Calculated properties

Within PBEsol ΔSCF on r²SCAN+rVV10 geometries, a C atom (bonded to H and 2 C, and to Ru of the surface; one of 4 alike) of intact adsorbed benzotriazole on clean (110) surface of RuAl (1.00 nm⁻² coverage) (remark: its lab check passed, but had no case like this) is found to have a core-level C 1s binding energy (from the Fermi level, calibrated to one measured line) of 284.53 eV.

A C atom (bonded to 3 H and C; one of 2 alike) of intact adsorbed acetylacetone (enol) on bare monoclinic-phase HfO2 (-111) substrate (0.76 nm⁻² coverage) was studied in r²SCAN ΔSCF on r²SCAN+rVV10 geometries (remark: its lab check passed, but had no case like this; at best metastable, as a reacted form is lower), where its core-level C 1s binding energy (from the vacuum level of the adsorbate-free surface, calibrated to one measured line) equals 290.00 eV.

Within PBEsol ΔSCF on r²SCAN+rVV10 geometries, a C atom (bonded to 3 H and N; one of 6 alike) of intact adsorbed SiH(NMe2)3 on clean Ir(111) surface (0.98 nm⁻² coverage) (remark: its lab check passed, but had no case like this; at best metastable, as a reacted form is lower) is found to have a core-level C 1s binding energy (from the Fermi level, calibrated to one measured line) of 285.16 eV.

Within r²SCAN ΔSCF on r²SCAN+rVV10 geometries, a C atom (in CH3O3S; bonded to 3 H and S) of reacted MeSO3H (split into CH3O3S (on Al) and H (on O)) on amorphous Al2O3 with 7.2 OH per nm² (coverage 0.90 per nm²) (remark: its lab check passed, but had no case like this; one small patch, and a learned potential made the glass; the surface is metastable, as it has a lower form; other products may be lower) is found to have a core-level C 1s binding energy (from the vacuum level of the adsorbate-free surface, calibrated to one measured line) of 291.39 eV.

Within r²SCAN ΔSCF on r²SCAN+rVV10 geometries, a C atom (in C5H13O2Si; bonded to 3 H and O; one of 2 alike) of the adsorbed product of the step O-H* + Si(nPr)(OMe)3 → O-Si(nPr)(OMe)2* + MeOH on (101) surface of α-cristobalite SiO2 with a single-silanol density of 4.9 nm⁻² (0.61 nm⁻² coverage) (remark: its lab check passed, but had no case like this; the product may have lower forms) is found to have a core-level C 1s binding energy (from the vacuum level of the adsorbate-free surface, calibrated to one measured line) of 292.29 eV.

A C atom (bonded to H and 2 C; one of 5 alike) of intact adsorbed aniline on bare AlN(10-10) (coverage 1.08 per nm²) was studied in PBEsol ΔSCF on r²SCAN+rVV10 geometries (remark: its lab check passed, but had no case like this), where its core-level C 1s binding energy (from the vacuum level of the adsorbate-free surface, calibrated to one measured line) equals 290.33 eV.

A C atom (in C12H13Ru; bonded to H, 2 C and Ru; C-C 1.44 to 1.52 Å, C-Ru 2.19 Å) of reacted (benzene)(1,3-cyclohexadiene)ruthenium (split into C12H13Ru (on Ru) and H (on Ru)) on clean Ru(0001) surface (0.99 nm⁻² coverage) was studied in PBEsol ΔSCF on r²SCAN+rVV10 geometries (remark: its lab check passed, but had no case like this; other products may be lower), where its core-level C 1s binding energy (from the Fermi level, calibrated to one measured line) equals 283.92 eV.

Within HSE06 ΔSCF on r²SCAN+rVV10 geometries, a C atom (bonded to 3 H and N; the higher in binding energy of 2 such) of gaseous N,N'-dimethylacetamidine (HMe-amd) (isolated gas-phase molecule) is found to have a core-level C 1s binding energy (from the vacuum level, calibrated to one measured line) of 291.44 eV and a core-level C 1s binding-energy shift (relative to C bonded to 4 H in gaseous CH4) of 0.60 eV.